At the HSE06 at r2SCAN's lattice level, a Ti–C defect pair (Ti_{Si}–C_{Si}) in β-Si₃N₄ (defect charge -2, C1 point symmetry) (remark: the ground state's spin is unsure; the defect has a further local mode, which wasn't calculated; further local modes may be missing) shows a minimum C-N bond distance at the defect site of 1.410 Å.
At the PBEsol ΔSCF on HSE06 geometries level, a C atom (bonded to 4 Si at 1.74 to 1.85 Å; 2.2 Å from the defect's centre; 1.8 Å into the 4H-SiC from the interface at the Si face (0001) of 4H-SiC) at a C dangling bond (backed by three Si, a C adatom over a second-layer C) (charge 0; spin moment 1 μB; 0.4 Å into the amorphous SiO2 from the interface at the Si face (0001) of 4H-SiC) in a stack of nitrided 4H-SiC/SiO₂ stack with (0001) and (000-1) interfaces (remark: atoms' shifts narrowly missed their lab check; one small model of the interface; the mean of any spin-split line) shows a ΔEB(C 1s) relative to the mean EB inside the 4H-SiC without the defect of -0.93 eV.
At the scalar-relativistic r2SCAN level, an isolated pair of neutral Zn and Tc atoms (lowest electronic state found, spin-unrestricted) shows a net unpaired electron count at an internuclear distance of 1.3 Å of 1, a net unpaired electron count at an internuclear distance of 1.4 Å of 1, a net unpaired electron count at an internuclear distance of 1.5 Å of 3, a net unpaired electron count at an internuclear distance of 1.6 Å of 3, a net unpaired electron count at an internuclear distance of 1.8 Å of 3 and a net unpaired electron count at an internuclear distance of 2 Å of 3.
At the ωB97M-V//ωB97X-D3(BJ) level, In(CF₃)₂⁻(g) → In(CF₃)⁻(g) + CF₃(g) (remark: not checked against measurements) shows a dissociation energy D_0 of 3.12 eV.
At the PBEsol level, cubic GaSb (remark: the host's gap nearly or wholly closes in this functional) shows an on-site IFC of Sb (isotropic) of 9.0 eV/Å².
At the r2SCAN level, monoclinic Ga₂O₃ (β phase, C2/m) with a substitutional Al density of 9.5×10²⁰/cm³ (2.5% of the Ga lattice sites) (charge-neutral periodic doping, site bonded to 6 oxygen atoms, cell fixed to the undoped r2SCAN lattice, dopant site symmetry m, no spin-orbit interaction) (remark: not checked against measurements; another form is close in energy, and other methods may prefer it) shows a conduction electron group velocity as a fraction of the undoped band's at the filling level for one electron per dopant atom, corrected for folding by the dopant superlattice of 0.99, a conduction-band spectral weight after unfolding, at the energy one electron per impurity atom would reach of 100 %, an Al-derived fraction of the conduction band (CB) at the nominal Fermi level for one electron per impurity of 0.4 % and a projection of the pristine host conduction band onto the atom the dopant replaces, at the Fermi energy assuming one electron per dopant of 1.3 %.
At the rev-vdW-DF2 level, SiCl₂I on Ni-terminated δ-Ni₂Si(100), axes b < a < c (remark: a bond is so stretched that an adsorbate may be little more than its pieces; some starts fell apart, so it may be short-lived) shows a net QTAIM charge on the adsorbate of -0.05 e, an adsorbate-induced work function change, one adsorbate per 1.05 nm² of 0.04 eV and an upper end of the adsorbate's harmonic vibrational spectrum of 542 cm^-1.
At the HSE06 level, substitutional Cl on the O site (Cl_{O}) in monoclinic ZrO₂ (charge +2, spin 1/2, on the O site with 3 Zr at a mean 2.09 Å, about C1 symmetry, nucleus: Zr with 6 O at 2.03 to 2.20 Å and 1 Cl at 2.48 Å, 4.2 Å from the atom with the most spin) (remark: this charge is never the stable one; the isotropic part is numerically unsure by about 3 MHz; the isotropic part lacks core polarization) shows an isotropic ⁹¹Zr HFCC of 2.15 MHz.
At the r2SCAN+rVV10//rev-vdW-DF2 level, CH₃NC(CH₃)NC(a) → CH₂NC(CH₃)NC(a) + H(a) on the Rh(111) facet (remark: not checked against measurements; the slab's lower magnetic state isn't used) shows an energy of reaction with all species adsorbed separately of -0.28 eV.
According to transition-state theory on r2SCAN+rVV10, the reaction MoCl5 → MoCl4* + Cl* at a full inhibitor layer of 1,2,4-triazole (bound by triazole → C2H3N3*; 2.6 per nm²) on clean Mo(110) (supercell area 1.54 nm², p_gas = 10 Pa) (remark: not checked against measurements; an upper limit; with estimated vibrations) has a base-10 logarithm of the reactive sticking coefficient, 400 °C of 0.0.
At the LAK on r2SCAN geometries level, an O atom (bonded to 2 Ga and 2 Zn; 3.33 Å from the defect) at an O vacancy holding one H (charge -1; as H on metal; the missing O was bonded to 1 In and 2 Ga; nearest metals Ga at 1.6 Å, In at 1.6 Å, Ga at 2.2 Å, In at 3.1 Å and Ga at 3.6 Å) in a-InGaZnO₄ (cooling rate 3 K/ps) (remark: such values missed their lab check; a learned potential made the glass; metals trap two of the electrons, and in HSE06 such forms are almost never as stable as charge +1) shows an oxygen-17 quadrupolar coupling C_Q of -1.82 MHz.
At the RPBE level, an individual molybdenum adatom on a two-monolayer pseudomorphic palladium film on Ru(0001) (remark: the same calculation in r2SCAN+rVV10 missed its lab check on metal adatoms; functionals disagree on its spin; the added element's arrangement is assumed) shows an energy change on adsorbing an isolated atom on the surface (negative if bound) of -2.853 eV.
At the r2SCAN level, an O atom (bonded to 1 In, 1 Ga and 2 Zn; 2.92 Å from the defect) at an O vacancy holding one H (charge +1; as H on metal; the missing O was bonded to 1 Ga and 2 Zn; nearest metals Ga at 1.7 Å, Zn at 1.9 Å, Zn at 2.9 Å, Ga at 3.4 Å and Zn at 3.4 Å) in amorphous In-Ga-Zn oxide (In:Ga:Zn = 1:1:4) (remark: not checked against measurements; a learned potential made the glass; without the cell's charged background, about 0.2 eV higher per unit of positive charge; with the core hole its sign may differ) shows an initial-state contribution to the O 1s binding energy shift from the average over O atoms in the defect-free film of 0.99 eV and a ΔEB(O 1s, initial state) with respect to the same site in the defect-free cell of 0.25 eV.
At the RPBE level, a Si dangling bond (backed by three Si, a centre of the Pb family) near the interface of Si(110)/SiO₂ interface (0.7 Å into the Si from interface 2, total charge 0, reaction: Si• + H2O → Si-OH + H) (remark: one path at one site in one model; the bonds that change differ from those named; the released atom ends up bonded, not free; the products have a lower arrangement; not checked against measurements) shows a final-state energy relative to the isolated neutral dangling bond and gas-phase H₂O of 1.21 eV.
At the r2SCAN level, a Zn atom (bonded to 4 O; 3.00 Å from the defect) at interstitial H (charge +1; as a hydroxyl; nearest metals Zn at 2.5 Å, Zn at 2.6 Å, Zn at 2.6 Å, Zn at 2.9 Å and Zn at 3.0 Å) in amorphous In-Ga-Zn-O (In:Ga:Zn = 1:1:2) (remark: not checked against measurements; a learned potential made the glass; includes a lasting rearrangement of the glass; without the cell's charged background, about 0.2 eV higher per unit of positive charge; with the core hole its sign may differ) shows an initial-state contribution to the Zn 1s binding energy shift from the average over Zn atoms in the defect-free film of -0.36 eV and a ΔEB(Zn 1s, initial state) with respect to the same site in the defect-free cell of 0.16 eV.
According to r2SCAN+rVV10 on rescaled r2SCAN geometries, F bound to a monovacancy in W (Im3̄m) (remark: not checked against measurements) has a log₁₀ cv for 50% F trapping at 100 °C (cv in vacancies per host atom) of -59.5, a log₁₀ cv for 50% F trapping at 400 °C (cv in vacancies per host atom) of -33.5 and a log₁₀ cv for 50% F trapping at 800 °C (cv in vacancies per host atom) of -21.5.
According to HSE06 on r2SCAN+rVV10 geometries, Al in place of Hf at the 180° domain wall on (110) in polar orthorhombic (Pca21) Hf0.5Zr0.5O2 (with the tetragonal pattern reversed and the polar layers in register, cations ordered in planes that alternate along c, charge -1, defect at (0.5, 0.5, 0) of the non-polar parent's cell, one defect per 74 Å² of wall) (remark: not checked against measurements; uncorrected for its images' field, which can attract the wall) has a defect–wall interaction energy, with attraction counted as positive of 0.125 eV and an abs(E_domain 1 − E_domain 2) of the defect of 0.001 eV.
At the PBEsol ΔSCF on r2SCAN geometries level, a H–Sn defect pair (Hᵢ–Sn_{Hf}) in monoclinic HfO₂ (charge -1, atom: O with 2 Hf at 2.04 to 2.08 Å and 1 Sn at 2.15 Å, 2.1 Å from the defect) (remark: such values missed their lab check) shows an O 1s BE shift referenced to the same crystallographic site in the pristine host of -0.42 eV and an O 1s XPS chemical shift vs. the mean of all oxygen sites in the defect-free crystal of -0.65 eV.
According to HISS, O vacancy in the vicinity of the a-In₂O₃/a-HfO₂ interface (at a depth of 0.5 Å in amorphous In₂O₃ from interface 2, with 1 Hf and 2 In nearest neighbors, EF = E_VBM of a-In₂O₃, relative to molecular O₂) (remark: one site in one model; a nearby site is lower; a lower state of another sort isn't counted; not converged with the cell's size; a lower structure may be missing; not checked against measurements) has a formation energy of the +2 charge state of -2.85 eV.
According to r2SCAN+rVV10, the band of the bend of H bonded to Ge and Si (mixed with the bend of GeH bonded to two Si; the lower in wavenumber of 2 such; one mode per cell) at the reacting site after the step Cl* + H* → HCl(g) (with both atoms from the first of two neighbouring top atoms that aren't dimerised (SiH-Cl and GeH-H); each site atom also has an outer H) on otherwise H-terminated Si(001)-2×1 (2.4 nm² surface cell) (remark: not checked against measurements; this method's intensities are noisy on Si and Ge, and weak ones by twofold or more; the product may have lower forms) has an out-of-plane IR intensity per cell of 0.3 km/mol.
At the ωB97M-V//ωB97X-D3(BJ) level, the gas-phase dissociative ionization e⁻ + SiF2(OH) → SiF(OH)⁺ + F + 2 e⁻ (remark: not checked against measurements) shows an Eth (thermochemical, 0 K) of 14.22 eV.
According to r2SCAN+rVV10, a vacant O site near the interface of (001)-oriented monoclinic HfO₂ on amorphous SiO₂ (2.2 Å into the amorphous SiO2 from interface 1, total charge 0, reaction: among the atoms of Si-Si + a free H atom, a step that breaks Si-Si and Si-O and forms Si-H) (remark: one path at one site in one model; the start is hardly a minimum; not checked against measurements) has a total-energy change from initial to final state of -1.31 eV.
At the r2SCAN-D4//rev-vdW-DF2 level, gaseous Zn4(dmae)4(Me)4 in the saturated vapor over solid Zn4(dmae)4(Me)4 (molecular crystal, space group P42/n, 2 formula units per primitive cell) (remark: the same calculation in rev-vdW-DF2 missed its lab check on differences between like compounds; melting and decomposition are ignored; this method overstates metal-organics' vapor pressures, on average over tenfold) shows a gas-phase mole fraction at the 1 Torr saturation temperature of 0.94.
At the r2SCAN+rVV10 level, an O atom (in C5H8O2; bonded to H and C) of reacted acetylacetone (enol) (turned into C6H11O2 (with CH3 from the slab, on Si)) on am-SiO₂ with a surface concentration of 4.1 Si-CH₃ moieties per nm² (surface concentration Γ = 0.69 nm⁻²) (remark: one small patch, and a learned potential made the glass; other products may be lower) shows an O–H bond length of 0.97 Å, an O–C bond length of 1.40 Å and a height above the topmost non-hydrogen atom of the adsorbate-free surface of 2.7 Å.
According to r2SCAN + a Boltzmann size-effect model, B2 CuZn ((111) surface orientation, in-plane transport direction orthogonal to [101̄], no grain boundaries, purely diffuse surface scattering) (remark: not checked against measurements; its bulk resistivity comes from a calculation that missed its lab check) has a 295 K resistivity of a square nanowire, 5 nm × 5 nm cross-section of 17.0 μΩ-cm, a 295 K resistivity of a square nanowire, 10 nm × 10 nm cross-section of 10.5 μΩ-cm and a 295 K resistivity of a square nanowire, 20 nm × 20 nm cross-section of 7.14 μΩ-cm.
According to r2SCAN+rVV10, the band of the antisymmetric deformation of GeH3 bonded to Ge (2 modes per cell) at the reacting site before the step GeH3* → GeH* + H2(g) (at the two atoms of one dimer (Ge-GeH3 and Ge-H)) on otherwise H-terminated Ge(001)-2×1 (2.6 nm² surface cell) (remark: not checked against measurements; this method's intensities are noisy on Si and Ge, and weak ones by twofold or more) has an out-of-plane IR intensity per cell of 0.6 km/mol.
According to ωB97M-V/SMD//B3LYP-D4, the second transition state for NH₃-assisted hydrolysis of the Si–N bond in the silicon nitride cluster model SiF₃-NHSiH₃ in aqueous solution (3 further explicit waters, etchant at 1 mol/L, associative path; at this point: 2 H transfers) has a WBI of the Si–N bond to the leaving group of 0.78, a central Si atomic charge (IAO) of 1.97 e and a partial charge on the leaving nitrogen from intrinsic atomic orbital analysis of -1.20 e.
At the LAK level, Li₂PtH₂ (Immm) (r2SCAN-relaxed structure, a < b < c) shows a ρλ along the a axis at constant λ of 15.8 ×10⁻¹⁶ Ω m², a ρ₀λ product along b (constant mean free path approximation) of 24.8 ×10⁻¹⁶ Ω m², a ρλ along the c axis at constant λ of 620 ×10⁻¹⁶ Ω m² and a resistivity-mean free path product ρλ in the constant-λ approximation (from the orientationally averaged conductivity) of 28.5 ×10⁻¹⁶ Ω m².
At the r2SCAN level, cleavage through a sheet of P on Cu sites in the (111) plane of Cu (Fm-3m) (4.52 P per nm² or 1 per 4 primitive cells of the plane, neutral cell, cut between atomic planes 2.06 Å apart) shows an unrelaxed cleavage energy at full separation of 2.459 J m⁻².
At the r2SCAN+rVV10 level, Ce-alloyed polar Pca2₁ HfO₂ with Ce on 12.5% of cation sites (no applied stress, random alloy modelled by one Hf₂₈Ce₄O₆₄ SQS, single-domain, axis convention: 1 the longest axis, 3 parallel to P on the fluorite-referenced branch) (remark: not checked against measurements) shows a d33 piezoelectric coefficient of -2.8 pm/V, a d31 piezoelectric coefficient of -2.4 pm/V, a d32 piezoelectric coefficient of -1.6 pm/V, a d15 piezoelectric coefficient of -2.0 pm/V, a d24 piezoelectric coefficient of 7.1 pm/V and a film piezoelectric modulus d33,f under substrate clamping, along c of -4.07 pm/V.
According to r2SCAN + T-matrix, substitutional Nb on the Si site (Nb_{Si}) in zinc-blende GeSi (ordered configuration, -1 charge state, 2 unpaired spins) (remark: not checked against measurements; leaves out scattering by the defect's spin or reorientation; the real, disordered material conducts heat much less well) has a frequency of resonant phonon scattering of 2.1 THz.
At the transition-state theory on HSE06-D3(BJ)//r2SCAN+rVV10 level, Mo(CO)6 adsorbed on a full inhibitor layer of pyridine (bound by pyridine → pyridine*; 0.9 per nm²) on amorphous Al2O3 with 7.2 OH per nm² (1.11 nm² cell, gas at 10 Pa) (remark: not checked against measurements; one patch of a glass that a learned potential made; the slab has a lower form; with estimated vibrations) shows a lg θeq for molecular adsorption at 250 °C, with no reactions considered of -3.8.